Computed values

| crystal | space group | case | functional | remark | result | experiment |
|---|---|---|---|---|---|---|
| BP | - | sheet, two layers, turned 180°, B over B | revTPSS | - | calculated VBM–CBM gap 0.6 eV | - |
| AlVS4 | P2/m | - | PBE+D3(BJ) | - | mean atomic volume 17 Å³/atom | - |
| Ag2AuAs | Cmcm | - | DFT (PBE) | - | ΔEf 0.0 eV atom⁻¹ | - |
| Ge4SSe2Te | Pm | - | rev-vdW-DF2 | - | mean atomic volume 24 Å³/atom | - |
| Li4In2SbAs | P4/mmm | 1 + 1 superlattice | DFT (PBEsol) | - | mean atomic volume 19 Å³/atom | - |
| BiSbSe3 | - | atomically thin sheet, parallel-stacked bilayer, Se on top of Se | hybrid DFT (HSE06) | - | calculated VBM–CBM gap 0.9 eV | - |
| CuAgPdSn | Pm | 1 + 1 superlattice | DFT (PBEsol) | - | average distance from Ag to its 12 nearest neighbors 2.847 angstrom; average distance from Cu to its 12 nearest neighbors 2.805 angstrom | - |
| Na2GaAlO4 | P-3m1 | - | DFT (PBE) | - | D_calc 3.533 g/cc; average nearest-neighbour interatomic distance 2.029 angstrom; cell length a 2.999 angstrom; lattice constant c 12.47 angstrom; average distance from Na to its 2 nearest neighbors 2.109 angstrom | - |
| diamond cubic Si | Fd-3m | - | Tersoff (force field) | - | Hill shear modulus 51.68 GPa; polycrystalline Young's modulus (Hill) 131.8 GPa; second-order elastic constant C11 142.5 GPa; second-order elastic constant C12 75.38 GPa; second-order elastic constant C44 69.02 GPa | shear modulus = 63.7 GPa (300 K, sqrt(C44(C11-C12)/2) from single-crystal constants), Young's modulus = 169 GPa (single crystal, bulk crystal), C11 = 165.7 GPa (single crystal, 293 K, ultrasonic), C12 = 65 GPa (298 K), C44 = 79.51 GPa (diamond, single crystal) |
| hafnium diselenide | - | atomically thin sheet, parallel-stacked bilayer, Se on top of Se | revTPSS | - | CBM depth below vacuum 5.1 eV | - |
| lead dibromide | - | atomically thin sheet, bilayer, parallel stacking, Br over Pb | rev-vdW-DF2 | - | cell length a 4.405 angstrom; average nearest-neighbour interatomic distance 3.057 angstrom; vertical height h between the lowest and highest atoms 9.745 angstrom; spacing d between monolayer centers in the bilayer 6.349 angstrom | - |
| ScGaIn2O6 | P-6m2 | 1 + 1 superlattice | DFT (PBE) | doubtful: it includes the strain energy of another functional's geometry | ΔEf -2.1 eV atom⁻¹ | - |
| ZrSnS3Te | P2 | 2 + 2 superlattice | DFT (r2SCAN) | - | average distance from Sn to its 4 nearest neighbors 2.500 angstrom; average distance from Zr to its 4 nearest neighbors 2.504 angstrom | - |
| In2AlGaAsSb3 | Pmm2 | 1 + 1 superlattice | MACE-MPA-0+D3(BJ) (machine-learned potential) | - | mean atomic volume 30 Å³/atom | - |
| otavite (CdCO3) | R-3c | - | DFT (PBE) | - | effective mass of electrons 0.59 m0 | - |
| MnSnNP | P3m1 | - | LAK | - | magnetic moment 0.7 μB/atom | - |
| Cs4PdPtC4 | P-3m1 | superlattice period 2 + 2 | rSCAN | doubtful: it includes the strain energy of another functional's geometry | ΔEf -0.1 eV atom⁻¹ | - |
| TaNbC | P3m1 | - | SCAN | - | density of states within about 0.4 eV of the Fermi energy 0.319 states/eV per atom | - |
| LiBiSn2O6 | R3 | - | MACE-MPA-0 (machine-learned potential) | - | Hill shear modulus 53.35 GPa; polycrystalline Young's modulus (Hill) 136.9 GPa; second-order elastic constant C11 192.8 GPa; second-order elastic constant C12 87.50 GPa; second-order elastic constant C13 59.31 GPa; second-order elastic constant C33 158.6 GPa | - |
| Pb3CdTe2Se2 | P21/m | superlattice period 2 + 2 | DFT (PBEsol) | - | effective mass of electrons 0.15 m0 | - |
| Ga2AlBN2As2 | Pc | superlattice period 2 + 2 | DFT (PBEsol) | - | avg. NN distance (Al) 1.875 angstrom; avg. NN distance (B) 1.561 angstrom | - |
| Ga2AlBP4 | Pm | - | GW (G0W0@PBEsol) | - | calculated VBM–CBM gap 1.4 eV | - |
| FeCo2CSn | P4/mmm | - | DFT (PBEsol) | - | density of states within about 0.4 eV of the Fermi energy 0.921 states/eV per atom; spin polarization near EF -5.23 %; maximum spin magnetic moment on a single atom 0.546 μB | - |
| RbCuS2 | Cmcm | - | r2SCAN+D3(BJ) | - | effective mass of electrons 0.74 m0 | - |